At the r²SCAN+rVV10 level, the reaction benzotriazole → C6H4N3* + H* (by N-H scission, opening one of the surface's Si-O bonds) on a-SiO2 slab with 4.1 surface OH per nm² (1.45 nm² of surface per supercell) (remark: not checked against measurements; one patch of a glass that a learned potential made; the slab has a lower form) shows an E(adsorbed products) − E(separated reactants) of -0.47 eV.
At the ωB97M-V/SMD//B3LYP-D4 level, the reaction of F⁻(aq) with the low-k SiOCH model cluster SiF3-CH3 that breaks the Si–C bond (no further explicit waters, etchant at 1 mol/L, associative path) (remark: this method missed its lab check; no saddle was found, so a constrained structure stands in for it; with so few waters the separated reactants lie too high, so the etchant seems too reactive) shows an E_el(TS1, Si-F formation) − E_el(separated reactants) of -7.0 kJ/mol and a ΔE(TS2, Si–C cleavage) relative to separated reactants of 152.2 kJ/mol.
At the rev-vdW-DF2 on r²SCAN+rVV10 geometries level, the reaction Si-O + HCl → Si-Cl + H-O of one molecule with one Si-O bond in fluorosilicate glass (SiOF) with 7 atomic percent fluorine (model composition Si36F8O68) (search over bonds of this kind, lowest result) (remark: the same calculation in r2SCAN+rVV10 missed its lab check on reaction energies; the glass is a bond-switching model) shows a reaction energy ΔE referenced to the isolated molecule and the bare glass, negative if favorable of -0.22 eV.
At the r²SCAN level, an In atom (neighbours O at 2.12, 2.13, 2.14, 2.15 and 2.31 Å; nearest metal In at 3.43 Å; 4.74 Å from the defect) at an O vacancy (charge +1; the missing O was bonded to 1 In and 2 Ga; nearest metals In at 1.5 Å, Ga at 1.8 Å, Ga at 3.5 Å, Ga at 3.5 Å and In at 3.5 Å) in amorphous In-Ga-O with In:Ga = 1:1 (remark: a learned potential made the glass; this form is never the stable one in HSE06) shows a s-projected atomic spin population (PAW sphere) of 0.002 electrons, an α minus β p-electron population in the atom's PAW sphere of 0.001 electrons and a d spin density integrated over the atom's PAW sphere of 0.001 electrons.
According to RPBE//rev-vdW-DF2, SiHCl3* → SiHCl2* + Cl* on Rh(211) (remark: it probably has a faster way to split; the saddle is mainly another motion than the bond's breaking; further bonds break past the saddle) has an E_a,app (from the gas-phase reactant) of 0.40 eV.
According to PBE0-D3(BJ)/SMD//B3LYP-D4, the reaction Si(OSiH3)F2-OSiH3 + CH3COOH (aq, Si-O cleavage, SiO2 cluster model) (plus 3 explicit H2O, etchant conc. 1 M, proceeding associatively) (remark: this method missed its lab check; in ωB97M-V/SMD it lies below a neighboring minimum, so is no barrier from that side) has a G_rel of the 1st TS (forming Si–O bond, 25 °C, zero at separated reactants) of 46.1 kJ/mol.
At the PBEsol + Boltzmann transport with a constant mean free path level, Hg2Na3 (space group P4_2/mnm) (r2SCAN lattice parameters and atomic positions) (remark: the same calculation in r2SCAN missed its lab check; so anisotropic that a polycrystal's value can lie far from the mean) shows a normal Hall coefficient at 295 K (low field along a, negative for n-type conduction) of 1.34 ×10⁻¹⁰ m³/C, a 295 K low-field ordinary Hall coefficient (B along c, electrons negative, holes positive) of -14.6 ×10⁻¹⁰ m³/C and an orientationally averaged weak-field ordinary Hall coefficient at 295 K of -3.96 ×10⁻¹⁰ m³/C.
At the transition-state theory on r²SCAN+rVV10 level, the reaction PH2(tBu) → PH2* + tBu* (opening one of the surface's Si-Si bonds; PH2(tBu) = (tert-butyl)phosphine) on Si(100)-2×1:H, with a single H on every dimer atom (cell footprint 1.18 nm², gas pressure set to 10 Pa) (remark: this method missed its lab check on sticking probabilities; with estimated vibrations) shows a log10 A (s⁻¹), reaction from the adsorbed state, 250 °C of 12.1 and a log k (base 10, k in s⁻¹) for the surface reaction from the adsorbed state at 250 °C of -8.0.
According to r²SCAN on r²SCAN+rVV10 geometries, a free-standing (110) film of 4 cation layers cut from rutile (P42/mnm) TiO2 (2×1 cell, with 2 HCl taken up on each face per 38 Å² cell) (remark: not checked against measurements; these methods wrongly put other TiO2 phases below rutile) has a 0 K formation energy E_f relative to bulk rutile (P42/mnm) and HCl(g) of -39.9 meV per cation.
At the r²SCAN+rVV10//rev-vdW-DF2 level, the Langmuir–Hinshelwood step Zn(C2H5)* + RuOF4* → Zn(C2H5)F* + RuOF3* on Ru(0001) (remark: the same calculation in rev-vdW-DF2 missed its lab check; a lower minimum lies just before the saddle) shows an energy barrier measured from the isolated adsorbed reactants of 0.17 eV.
At the r²SCAN + T-matrix and Boltzmann transport level, F substituting for P (FP) in InP (indium phosphide) (q = +2, F relaxed off-site, no electron–phonon scattering) (remark: this method missed its lab check on dopants that give free carriers; the defect's scattering is probably a little low; rough, as a distortion around the defect is nearly unstable) shows a defect concentration giving Δκ_L/κ_L,0 = −10% at room temperature of 3.1e+17 cm⁻³ and a defect concentration giving Δκ_L/κ_L,0 = −50% at room temperature of 9.5e+18 cm⁻³.
According to optB86b-vdW on r²SCAN geometries, Ni substituting for W (NiW) in WSi2 (tungsten disilicide) (space group I4/mmm) (remark: not checked against measurements; may not be converged with the cell's size) has a solution energy of Ni relative to bulk Ni and bulk W of 1.66 eV.
At the r²SCAN+rVV10 with HSE06 band edges level, As on Sb's site in AlSb (space group F-43m) (with the pure elements as reservoirs) (remark: not checked against measurements) shows an E_form (E_F at midgap) of -0.53 eV and a defect charge state q (E_F at midgap) of 0.00 e.
According to scalar-relativistic r²SCAN, a pair of neutral Al and Mo atoms in vacuum (lowest-energy electronic state found) has a splitting between the two lowest-energy electron configurations found (R = 0.2 Å) of 0.51 eV, a splitting between the two lowest-energy electron configurations found (R = 0.25 Å) of 0.63 eV, a splitting between the two lowest-energy electron configurations found (R = 0.3 Å) of 0.83 eV, a splitting between the two lowest-energy electron configurations found (R = 0.6 Å) of 0.55 eV, a splitting between the two lowest-energy electron configurations found (R = 0.7 Å) of 0.45 eV and a splitting between the two lowest-energy electron configurations found (R = 0.8 Å) of 0.39 eV.
According to r²SCAN-D4/SMD//B3LYP-D4, the aqueous cleavage of the Zn-O bond of Zn(OH)(H2O)2-OZn(OH)(H2O)2 (a cluster model of an oxide of In, Ga, Zn or Sn, such as IGZO or ITO) by Cl⁻ (pathway other than the lowest located, new ligand first coordinates at the metal center, 3 additional waters treated explicitly, 1 molar etchant) (remark: this method missed its lab check; rough, as a constrained structure stands in for a saddle; the metal has fewer neighbors than in many solids, so may react far more easily than its film; the metal may hold too few waters; ωB97M-V's barriers on metals are below measured ones; forms with a further bridge, which can be much lower, were left out) has a Δ‡G at 25 °C (greatest increase from the reactants or any preceding local minimum) of 54.0 kJ/mol.
According to HSE06 on r²SCAN geometries, an O atom (bonded to 2 Ga and 1 Zn; 3.44 Å from the defect) at interstitial H (charge -1; as a hydroxyl; nearest metals Zn at 2.4 Å, Zn at 2.5 Å, Zn at 2.8 Å, In at 2.9 Å and Ga at 2.9 Å) in amorphous In-Ga-Zn oxide (In:Ga:Zn = 1:3:2) (remark: such values missed their lab check; a learned potential made the glass; metals trap two of the electrons, and in HSE06 such forms are almost never as stable as charge +1) has a nuclear quadrupole coupling constant C_Q of ¹⁷O of 5.33 MHz.
At the r²SCAN+rVV10//rev-vdW-DF2 level, *SiI3CH3 → *SiI2CH3 + *I on NbSi2(10-12) (Si-terminated) (remark: the same calculation in rev-vdW-DF2 missed its lab check) shows an E_a,app (from the gas-phase reactant) of -0.52 eV.
At the r²SCAN+rVV10 level, Si(nPr)Cl3 adsorbed on bare TiN(100) (coverage 0.86 per nm², reacted: split into SiC3H7Cl2 (on Ti) and Cl (on Ti), 1 Si-Cl bond opened) (remark: this method missed its lab check; other products may be lower) shows an adsorption energy of the reacted state relative to the gas-phase molecule (negative if exothermic) of -2.61 eV.
According to optB88-vdW//rev-vdW-DF2, the surface reaction CH2CHCH(ads) + O(ads) → CH2CHC(ads) + OH(ads) on Ir(211) (remark: not checked against measurements) has a reaction energy with each species adsorbed separately of 0.12 eV.
At the LC-ωPBE-D3(BJ)/SMD//B3LYP-D4 level, the cleavage of the Ge–Si bond by HF in water for the Ge(SiH3)3-SiH3 cluster model of SiGe (3 more waters included explicitly, 1 mol dm⁻³ etchant, proceeds directly with no adduct) (remark: this method missed its lab check) shows a complexation free energy at 25 °C (reactant complex minus separated reactants) of 31.4 kJ/mol, a Gibbs free energy of the transition state (Ge–F formation, Ge–Si cleavage, 4 H transfers) relative to the separated reactants at 25 °C of 213.2 kJ/mol and a G(product complex) − G(separated reactants) at 25 °C of 47.6 kJ/mol.
At the r²SCAN+rVV10 with PBEsol's Born charges and ε∞ level, the perovskite compound CdZrO3 (fully relaxed, space group R3c, pseudocubic a ≤ b ≤ c, single-domain response at constant strain, 0 K) (remark: not checked against measurements) shows a secant permittivity along c between ±1 MV/cm of 27.1, a ΔP_c at 1 MV/cm (E ∥ c, stiffer sense) of 2.26 μC/cm2, a charged energy density at 1 MV/cm along c, in the less polarisable sense of 1.09 J/cm³, an induced dipole moment per unit volume at 1 MV/cm along +c or −c, whichever is dielectrically softer of 2.36 μC/cm2 and an energy storage density at 1 MV/cm in the softer direction along the c axis of 1.21 J/cm³.
At the LDA level, HfO2 in the tetragonal P42/nmc phase (epitaxial constraint: polar phase (111), biaxial strain -3%, orientation chosen by lowest energy for this phase) (remark: not checked against measurements; the tetragonal cell is distorted, and is tetragonal only on average) shows a tr(ε_∞)/3 of 4.92.
At the CCSD(T)//PBE0-D3(BJ) level, the gas-phase reaction PMe2(tBu) → PMe2 + tBu shows a bond-breaking enthalpy at 298 K of 280.6 kJ/mol.
According to r²SCAN, an O atom (bonded to 4 Zn; 3.27 Å from the defect) at interstitial H (charge -1; as H on metal; nearest metals Zn at 1.6 Å, In at 2.1 Å, Zn at 2.6 Å, Zn at 3.2 Å and Zn at 3.2 Å) in amorphous In-Zn-O with In:Zn = 1:5 (remark: such values missed their lab check; a learned potential made the glass; usually not the lowest form at this charge) has a nuclear quadrupole coupling constant C_Q of ¹⁷O of -2.30 MHz and a η_Q of 0.83.
At the B2GP-PLYP-D3(BJ)//ωB97X-D3(BJ) level, e + Pd(PF3) → Pd+ + PF3- + e (ion-pair production, gas phase) (remark: not checked against measurements) shows a 0 K thermochemical limit for the reaction of 10.77 eV.
According to r²SCAN+rVV10, one CO2 molecule in amorphous SiCN:H with a hydrogen content of 39 at.% (simulation cell Si36N22C28H54) (at the minimum-energy site of one simulation cell, centre 2.51 Å from the closest atom of the guest-free glass, closest contact O···H = 2.20 Å) (remark: not checked against measurements; the glass is a bond-switching model; for the intact gas, which may also react with the glass) has an incorporation energy E_inc (free-gas reference, negative means bound) of -0.56 eV and a zero-point energy (ZPE) contribution to the energy of solution of 0.02 eV.
At the RPBE level, LiNbO3 (lithium niobate) (space group R3c) (LiNbO3-type crystal, 1D strain normal to (0001), transverse cell dimensions held constant) (remark: past the first instability in r2SCAN) shows a σ_true at 12% tensile strain of 15.8 GPa, a σ_true at 13.5% tensile strain of 16.7 GPa and a σ_true at 15% tensile strain of 16.3 GPa.
According to ωB97M-V/SMD//B3LYP-D4, the third transition state in the aqueous cleavage of the Si-O bond of Si(OH)3-OAl(OH)2(H2O) (a cluster model of a silicate of Al) by HF2⁻ (3 further explicit waters, etchant at 1 mol/L, associative path; at this point: Si-O breaks) has a Si–O(leaving group) Wiberg bond index of 0.22, an intrinsic atomic orbital (IAO) charge on the Si center of 1.94 e and an IAO atomic charge on the departing O atom of -0.92 e.
According to r²SCAN, Zn substituting for Si (ZnSi) in beta-silicon nitride (space group P6_3/m) (ground-state structure at each charge state q) (remark: not checked against measurements) has a min eig(P_ij), elastic dipole tensor, q = -2, E_F − E_VBM = 0 (positive for expansion) of 11.0 eV, an intermediate principal double-force moment of the defect (elastic dipole, positive = expansive), charge -2, Fermi level at the top of the valence band of 16.4 eV and a P_max(q = -2, E_F = E_VBM), largest eigenvalue of the elastic dipole tensor (positive = expansion) of 17.0 eV.
According to PBEsol + Landauer transport, the Cu(111)/NbSi2(0001) (fcc/C40) heterointerface (stacking from bottom to top, 4:1 coincidence cell, strain ≤ 2.7%, close-packed rows rotated by 28° from one crystal to the next) (remark: the same calculation in r2SCAN missed its lab check on sharp joins of pure metals; an idealized interface) has a RA product of 4.73 fΩ m², an average probability that an electron coming from the lower Cu is reflected of 86.5 %, an averaged electron reflection probability from the overlying NbSi2 side of 56.5 % and a ballistic Landauer conductance per unit area of 0.1512 ×10¹⁵ S/m².
According to B2GP-PLYP-D3(BJ)//ωB97X-D3(BJ), the gas-phase electron-impact dissociative ionization e + SnI2 → SnI⁺ + I + 2e (remark: not checked against measurements) has a 0 K thermochemical limit for the reaction of 9.64 eV.
According to transition-state theory on ωB97M-V//r²SCAN+rVV10, the reaction MoO2Cl2 → MoO2Cl* + Cl* on amorphous WO3 with 4.1 × 10¹⁴ OH/cm² (model of W native oxide) (cell footprint 1.46 nm², gas pressure set to 10 Pa) (remark: r2SCAN+rVV10 missed its lab check on sticking probabilities; one patch of a glass that a learned potential made; the product can fall back, so it assumes a further step that takes 1 s; the saddle may be that of another motion; with estimated vibrations) has a log10 of the net rate per site in s⁻¹ at 150 °C, ignoring competing reactions of -7.6, a log10 of the net rate per site in s⁻¹ at 250 °C, ignoring competing reactions of -8.8, a log10 of the net rate per site in s⁻¹ at 350 °C, ignoring competing reactions of -9.6 and a log10 of the net rate per site in s⁻¹ at 450 °C, ignoring competing reactions of -10.2.